Formula	Symmetry	Theory	Result
Ac2SrH4S2	I4/mmm, no. 139	r2SCAN	m*_DOS,e 1.63 m0; m*_DOS,h 0.76 m0; closest approach in energy of the next band to the lowest conduction band in the vicinity of the CBM 2.13 eV; lightest principal electron mass 0.69 m0; largest principal value of the conduction-band effective mass tensor 9.70 m0; energy separation between the CBM and the opposite-spin conduction band edge 0.00 eV
Mg3Se2O8F2	P21/c, no. 14	a calculation of effective masses (r2SCAN on HSE06's structure, without spin-orbit coupling)	m*_DOS,e 0.58 m0; m*_DOS,h 14.36 m0; direction-averaged hole mass 9.44 m0; closest approach in energy of the next band to the lowest conduction band in the vicinity of the CBM 1.09 eV; lightest principal electron mass 0.56 m0; largest principal value of the conduction-band effective mass tensor 0.65 m0